First-principles data

hydrogenated amorphous silicon carbonitride (SiCN:H) with 39% H (modelled as Si36N22C28H54), reaction Si-H + H2O → Si-OH + H2 of one molecule with one Si-H bond, at one 1.49 Å bond picked as typical, with the attacked Si bonded to 1 H, 1 N and 2 C, and the leaving H to 1 Si, in the product / r²SCAN+rVV10 (remark: the glass is a bond-switching model) / Bader charge of the attacked Si 2.95 e / Bader charge of the molecule's O -1.46 e
Si27C18O45H54 model of porous organosilicate glass (SiCOH) with two methyls for every three silicon atoms, reaction Si-O + H2O → Si-OH + H-O of one molecule with one Si-O bond, before reaction, with the molecule sitting by one 1.62 Å bond taken as typical, where the attacked silicon bonds to 3 O and 1 C and the departing oxygen bridges 2 Si at 141° / r²SCAN+rVV10 (remark: the glass is a bond-switching model) / Bader charge of the attacked Si 3.15 e / Bader charge of the leaving O -1.64 e / Bader charge of the molecule's O -1.25 e / Bader charge of the transferred H 0.62 e